{"formula": "amorphous InGaZnO_x (In/Ga/Zn molar ratio 3/1/1)", "case": "O atom (bonded to 4 In; to 3 In without the defect; 2.61 Å from the defect) at interstitial H (charge -1; as H on metal; nearest metals Ga at 1.8 Å, In at 1.9 Å, Zn at 3.0 Å, In at 3.4 Å and In at 3.4 Å)", "xc": "LAK on r2SCAN geometries", "remark": "such values missed their lab check; a learned potential made the glass; usually not the lowest form at this charge; the sign means little, as η is near 1", "quadrupole coupling C_Q of ¹⁷O [MHz]": -2.78}
{"formula": "amorphous In-Ga-Zn oxide (In:Ga:Zn = 3:2:1)", "case": "O atom (bonded to 3 In; 3.52 Å from the defect) at interstitial H (charge -1; as H on metal; nearest metals In at 1.8 Å, Zn at 2.1 Å, Ga at 2.7 Å, Zn at 3.1 Å and Ga at 3.5 Å)", "xc": "LAK on r2SCAN geometries", "remark": "such values missed their lab check; a learned potential made the glass; usually not the lowest form at this charge", "quadrupole coupling C_Q of ¹⁷O [MHz]": 5.72}
{"formula": "a-InGaO (In:Ga = 3:1)", "case": "O atom (bonded to 3 In and 1 Ga at 2.04 to 2.24 Å), melt-quench model no. 6, without defects", "xc": "r2SCAN with semicore states", "remark": "such values missed their lab check; a learned potential made the glass", "quadrupole coupling C_Q of ¹⁷O [MHz]": -2.55}
{"formula": "amorphous InGaZnO_x (In/Ga/Zn molar ratio 2/3/1)", "case": "O atom (bonded to 1 In and 3 Ga; 3.82 Å from the defect) at interstitial H (charge +1; as a hydroxyl; nearest metals Zn at 2.3 Å, Ga at 2.6 Å, In at 2.6 Å, In at 2.7 Å and Ga at 2.9 Å)", "xc": "HSE06 on r2SCAN geometries", "remark": "such values missed their lab check; a learned potential made the glass", "quadrupole coupling C_Q of ¹⁷O [MHz]": 3.97}
{"formula": "non-crystalline InGaZnO4", "case": "O atom (bonded to 2 In and 1 Ga; 3.43 Å from the defect) at an O vacancy with one H 4.1 Å away (charge -1; as H on metal; the missing O was bonded to 2 Ga and 1 Zn; the metals nearest to the vacant site are In at 2.0 Å, In at 2.1 Å, In at 2.4 Å, Ga at 2.8 Å and Ga at 3.5 Å)", "xc": "LAK on r2SCAN geometries", "remark": "such values missed their lab check; a learned potential made the glass; it may ionize in a larger cell; metals trap two of the electrons, and in HSE06 such forms are almost never as stable as charge +1", "quadrupole coupling C_Q of ¹⁷O [MHz]": 5.12}
{"formula": "a-InZnO (In:Zn = 2:1)", "case": "O atom (bonded to 3 In at 2.12 to 2.18 Å), melt-quench model no. 5, without defects", "xc": "r2SCAN with semicore states", "remark": "such values missed their lab check; a learned potential made the glass", "quadrupole coupling C_Q of ¹⁷O [MHz]": 2.99}
{"formula": "a-InGaO (In:Ga = 1:1)", "case": "O atom (bonded to 1 In and 2 Ga; to 2 In and 2 Ga without the defect; 2.55 Å from the defect) at an O vacancy holding one H (charge +1; as H on metal; the missing O was bonded to 3 In and 1 Ga; nearest metals In at 2.0 Å, In at 2.1 Å, Ga at 2.4 Å, In at 2.6 Å and In at 3.8 Å)", "xc": "r2SCAN", "remark": "such values missed their lab check; a learned potential made the glass", "quadrupole coupling C_Q of ¹⁷O [MHz]": -3.58, "field-gradient asymmetry η": 0.68}
{"formula": "amorphous In-Ga-Zn oxide (In:Ga:Zn = 1:4:1)", "case": "O atom (bonded to 3 Ga at 1.83 to 2.26 Å), defect-free, quenched sample 8", "xc": "LAK on r2SCAN geometries", "remark": "such values missed their lab check; a learned potential made the glass", "quadrupole coupling C_Q of ¹⁷O [MHz]": 6.38}
{"formula": "amorphous InGaZnO_x (In/Ga/Zn molar ratio 1/2/1)", "case": "O atom (bonded to 2 In and 1 Ga at 1.82 to 2.18 Å), melt-quench model no. 6, without defects", "xc": "LAK on r2SCAN geometries", "remark": "such values missed their lab check; a learned potential made the glass", "quadrupole coupling C_Q of ¹⁷O [MHz]": 4.93}
{"formula": "a-InZnO (In:Zn = 1:5)", "case": "O atom (bonded to 1 In and 3 Zn; 3.78 Å from the defect) at an O vacancy holding one H (charge -1; as H on metal; the missing O was bonded to 1 In and 3 Zn; nearest metals Zn at 1.7 Å, Zn at 1.9 Å, In at 2.1 Å, Zn at 2.6 Å and Zn at 2.9 Å)", "xc": "r2SCAN", "remark": "such values missed their lab check; a learned potential made the glass; it may ionize in a larger cell; metals trap two of the electrons, and in HSE06 such forms are almost never as stable as charge +1", "quadrupole coupling C_Q of ¹⁷O [MHz]": 1.78, "field-gradient asymmetry η": 0.69}
{"formula": "a-GaZnO (Ga:Zn = 5:1)", "case": "O atom (bonded to 2 Ga and 1 Zn; 3.82 Å from the defect) at interstitial H (charge -1; as a hydroxyl; nearest metals Ga at 2.3 Å, Ga at 2.5 Å, Ga at 2.6 Å, Zn at 2.7 Å and Ga at 2.9 Å)", "xc": "r2SCAN", "remark": "such values missed their lab check; a learned potential made the glass; metals trap two of the electrons", "quadrupole coupling C_Q of ¹⁷O [MHz]": 4.93, "field-gradient asymmetry η": 0.58}
{"formula": "amorphous InGaZnO_x (In/Ga/Zn molar ratio 1/3/6)", "case": "O atom (bonded to 2 In and 2 Zn; 2.72 Å from the defect) (the higher in coupling of 2 such) at an O vacancy holding two H (charge 0; as two H on metals; the missing O was bonded to 3 In and 1 Zn; nearest metals Zn at 2.3 Å, In at 2.3 Å, In at 2.4 Å, In at 2.5 Å and In at 3.0 Å)", "xc": "r2SCAN", "remark": "such values missed their lab check; a learned potential made the glass", "quadrupole coupling C_Q of ¹⁷O [MHz]": 3.32, "field-gradient asymmetry η": 0.53}